Computed values

Formula, Symmetry, System, Method, Calculated band gap [eV]
Sc4SbAsS2, R-3m, 1 + 1 superlattice, MS2, 0.0